1. As1 K4 P3 Rb8 (Imm2): WC (remark: doubtful: it includes the strain energy of another functional's geometry) mixing energy relative to Rb2KAs and Rb2KP in the P63/mmc structure 0.699 meV per atom
2. Rb4K2AsP (C2/m): WC (remark: doubtful: it includes the strain energy of another functional's geometry) mixing energy relative to Rb2KAs and Rb2KP in the P63/mmc structure 0.748 meV per atom